{"formula": "AgCuSr", "sg": "P-6m2", "xc": "DFT (r2SCAN)", "CIE 1976 lightness": 82, "CIELAB red-green coordinate a*": -4, "colour coordinate b*": 7, "CIELAB chroma": 8}
{"formula": "La2Pd3Al4Ge", "sg": "P-4m2", "xc": "DFT (r2SCAN)", "maximum ρλ over the transport axes [×10⁻¹⁶ Ω m²]": 46.2}
{"formula": "Fe2Rh3Ir3", "sg": "Pmmm", "xc": "DFT (r2SCAN)", "largest local spin moment inside an integration sphere [μB]": 3.28}
{"formula": "CaH12O12P6Sn", "sg": "R-3", "xc": "r2SCAN+rVV10", "bandgap pressure coefficient αP [meV/GPa]": -42.8, "computed band gap volume deformation potential [eV]": 0.70, "computed V(∂Eg^dir/∂V) [eV]": 0.34, "incompressibility K [GPa]": 16.2}
{"formula": "NaCl·H2O", "sg": "Pmma", "xc": "r2SCAN+rVV10", "electron m* (∥ c) [m0]": 0.42, "electron effective mass along [100] [m0]": 0.48, "electron effective mass along [010] [m0]": 0.49}
{"formula": "SrPd2Ge2", "sg": "P4/nmm", "xc": "DFT (r2SCAN)", "plasma energy ħω_p [eV]": 5.06, "r.m.s. Fermi speed [×10⁵ m/s]": 6.52, "interconnect figure of merit ρλ [×10⁻¹⁶ Ω m²]": 12.8, "lowest Drude plasma frequency [eV]": 3.14, "maximum plasma energy ħω_p [eV]": 5.78, "resistivity–mean free path product along the best axis [×10⁻¹⁶ Ω m²]": 9.65}
{"formula": "As2CaPd3", "sg": "C2/m", "xc": "DFT (r2SCAN)", "formation energy from the elements [eV atom⁻¹]": -0.78}
{"formula": "Co3CrGa2V2", "sg": "Pn-3m", "xc": "r2SCAN+SOC", "total spin magnetisation (μ₀M_spin) [T]": 0.12}
{"formula": "ordered Ge0.75Si0.25O2", "sg": "P3221", "xc": "DFT (r2SCAN)", "me* [m0]": 0.47}
{"formula": "Ni2IrPdAl4", "sg": "R-3m", "xc": "DFT (r2SCAN)", "remark": "metallic, and in good metals electrons carry most of the heat", "ratio of bulk modulus to shear modulus": 2.54, "longitudinal wave speed cL [km/s]": 5.84, "transverse elastic wave velocity vt [km/s]": 2.97, "mean acoustic wave velocity [km/s]": 3.33, "θ_Debye [K]": 422, "minimum phonon thermal conductivity [W/(m·K)]": 1.2}
{"formula": "BiLa4Sb2", "sg": "I-42d", "xc": "r2SCAN+rVV10", "magnitude of the Bi quadrupole coupling constant [MHz]": 140, "max. NQR freq. (Bi) [MHz]": 23.4, "main component Vzz of the EFG tensor at Sb [×10²¹ V/m²]": 7.63, "Sb-site field-gradient asymmetry parameter": 0.25, "magnitude of the Sb quadrupole coupling constant [MHz]": 100, "max. NQR freq. (Sb) [MHz]": 29.7}
{"formula": "BaP3Zn3", "sg": "Pm-3n", "xc": "DFT (r2SCAN)", "ε2^inter(0.5 eV)": 15, "ε2^inter(0.75 eV)": 9.5, "ε2^inter(1 eV)": 11, "ε2^inter(1.25 eV)": 3.7, "ε2^inter(1.5 eV)": 1.7, "ε2^inter(2 eV)": 1.5}
{"formula": "InMgPdY", "sg": "F-43m", "xc": "DFT (r2SCAN)", "bulk modulus B0 [GPa]": 76}
{"formula": "AgBa2Zn2", "sg": "C2/m", "xc": "DFT (r2SCAN)", "CIE 1976 lightness": 84, "CIELAB red-green coordinate a*": 0.00, "colour coordinate b*": 7, "CIELAB chroma": 7}
{"formula": "Cs4Np3O10", "sg": "I4/mmm", "xc": "r2SCAN+U", "net magnetic moment μ [Bohr magnetons per atom]": 0.00}
{"formula": "AuBiC2Sc4", "sg": "P-6m2", "xc": "DFT (r2SCAN)", "bulk modulus B0 [GPa]": 103}